We ran LDA on InAl3AsSb3 (space group Cm) and found that its calculated Eg (direct) is 0.307 eV.
We ran HSE06+D3(BJ) on a Nb dopant on a W site (next to 6 Se) in W3MoS2Se6 (space group No. 8) (1-in-6 replacement) (remark: doubtful: it includes the strain energy of another functional's geometry) and found that its substitution energy E_sub is -0.73 eV.
We ran rVV10 on Re substituting for Si in CdI2-type SiS2 (space group P-3m1) (1 in 24) and found that its net spin magnetisation per cell is 3 μ_B and its maximum local spin moment is 1.642 μ_B.
When Au substituting for Ag in Sr3Pd7Ag2 (space group C2/m) (1 in 6) is calculated with HSE06, the average DOS within approximately ±0.4 eV of the Fermi level is 0.235 states/eV per atom.
We ran PBEsol on the Ba-Ga-Sn compound Ba5Ga5Sn (space group No. 187) and found that its average DOS within approximately ±0.4 eV of the Fermi level is 0.434 states/eV per atom.
We ran r2SCAN on the (0001) surface plane of Mn-Ni compound MnNi3 (space group No. 166) (4.0 Å thick film) and found that its net spin moment is 1.49 μB per atom.
When a Nb dopant on a Zr site in Sc-Zr-Rh compound Sc4ZrRh5 (space group No. 123) (1-in-4 replacement) is calculated with r2SCAN, the substitution energy E_sub is 1.30 eV.
We ran r2SCAN on the (11-20) surface plane of chromium molybdenum vanadium nitride (Cr2MoVN4) (space group No. 187) (5.5 Å thick film) and found that its surface energy σ is 2.70 J/m².
When the Co-Pt-Cu-Ni compound Co2Pt6Cu5Ni3 (space group No. 5) is calculated with HSE06, the calculated band gap is 0.00 eV.
When titanium niobium germanide (Ti2NbGe6) (space group No. 21) is calculated with PBEsol+DMFT, the largest persistent d-electron local moment in the paramagnet is 0.087 μ_B, the largest instantaneous d-shell magnetic moment is 1.729 μ_B and the mass enhancement m*/m is 1.103.
We ran HSE06 on the (100) surface of Mg8Bi (space group I4/mmm) (19.4 Å film) (remark: doubtful: it includes the strain energy of another functional's geometry) and found that its surface energy σ is 0.71 J/m².
We ran PBEsol on the V-Al compound V2Al3 (space group No. 12) and found that its ΔEf is -0.23 eV per atom.
When a Na dopant on a Ba site in barium scandium copper telluride (BaScCuTe3) (space group No. 63) (1-in-6 replacement) is calculated with r2SCAN, the unit cell dimension a is 4.283 Å, the lattice parameter b is 14.91 Å, the c is 11.01 Å, the avg. dopant–NN distance (10 neighbors) is 3.603 Å and the ΔV/V (per-atom volumes) is -0.982 %.
We ran MS0 on LiAgSO4 (100) (space group No. 82) (7.6 Å thick film) (remark: doubtful: it includes the strain energy of another functional's geometry) and found that its surface energy σ is 0.32 J/m².
When the (010) surface plane of thallium fluoride (TlF) (space group No. 59) (4.4 Å thick film) is calculated with PBEsol, the calculated band gap is 3.59 eV.
We ran HISS on Ga2SiSe (110) (space group No. 122) (10.0 Å thick film) and found that its electron affinity is 4.09 eV.